Simulation summary

Formula & Symmetry & Theory & Remark & Result \\
\hline
AsNi10PV2 & No. 139 & r2SCAN & - & ρ 8.087 g cm⁻³; mean NN distance 2.327 Å; lattice parameter a 5.074 Å; c-axis lattice parameter 12.68 Å; average distance from As to its 8 nearest neighbors 2.306 Å; average distance from P to its 8 nearest neighbors 2.246 Å \\
Sc2In4Te5S3 & Pm & r2SCAN+D3(BJ) & - & ρ 5.063 g cm⁻³; mean NN distance 2.649 Å; lattice parameter a 7.152 Å; cell length b 4.117 Å; c-axis lattice parameter 14.54 Å; conventional-cell β 100.4 ° \\
BaGaInO5Sr & No. 8 & PBEsol & - & ρ 5.985 g cm⁻³; mean NN distance 2.091 Å; lattice parameter a 8.418 Å; cell length b 15.33 Å; c-axis lattice parameter 5.834 Å; conventional-cell β 133.8 ° \\
CuGeMnNiO6 & No. 146 & r2SCAN & not the ground state & ρ 5.984 g cm⁻³; mean NN distance 1.903 Å; lattice parameter a 4.930 Å; c-axis lattice parameter 13.68 Å; average distance from Ni to its 6 nearest neighbors 2.058 Å; average distance from Mn to its 6 nearest neighbors 1.909 Å \\
Mg3Cd5Si4 & P-43m & r2SCAN & - & ρ 4.823 g cm⁻³; mean NN distance 2.746 Å; lattice parameter a 6.360 Å; average distance from Mg to its 4 nearest neighbors 2.746 Å; average distance from Cd to its 4 nearest neighbors 2.759 Å \\
Nb2NiS4SeTe & No. 2 & r2SCAN+D3(BJ) & - & ρ 5.210 g cm⁻³; mean NN distance 2.362 Å; lattice parameter a 6.459 Å; cell length b 6.663 Å; c-axis lattice parameter 9.222 Å; average distance from Se to its 3 nearest neighbors 2.519 Å \\
Al8CoMn3Ni4 & No. 139 & PBEsol & - & ρ 5.877 g cm⁻³; mean NN distance 2.487 Å; lattice parameter a 5.674 Å; c-axis lattice parameter 11.84 Å; average distance from Mn to its 12 nearest neighbors 2.620 Å; average distance from Co to its 12 nearest neighbors 2.601 Å \\
Sr2MnReSi2 & P-4m2 & r2SCAN & - & ρ 5.194 g cm⁻³; mean NN distance 2.699 Å; average distance from Mn to its 4 nearest neighbors 2.438 Å; average distance from Re to its 4 nearest neighbors 2.438 Å \\
Ba3CaSn4Zn4 & No. 12 & PBEsol & - & ρ 5.689 g cm⁻³; mean NN distance 2.936 Å; lattice parameter a 20.36 Å; cell length b 4.627 Å; c-axis lattice parameter 8.008 Å; conventional-cell β 113.1 ° \\
Ba2GaIn3O8 & No. 166 & r2SCAN & - & ρ 6.305 g cm⁻³; mean NN distance 2.166 Å; lattice parameter a 6.837 Å; c-axis lattice parameter 15.94 Å; average distance from In to its 6 nearest neighbors 2.227 Å; average distance from Ga to its 6 nearest neighbors 2.066 Å \\
BrClIPt & No. 5 & r2SCAN & - & ρ 6.082 g cm⁻³; mean NN distance 2.449 Å; lattice parameter a 6.565 Å; cell length b 11.60 Å; c-axis lattice parameter 12.85 Å; conventional-cell β 102.4 ° \\
Ag4Al3GaTe8 & No. 8 & r2SCAN & - & ρ 5.364 g cm⁻³; mean NN distance 2.617 Å; lattice parameter a 12.57 Å; cell length b 8.862 Å; c-axis lattice parameter 8.905 Å; conventional-cell β 90.12 ° \\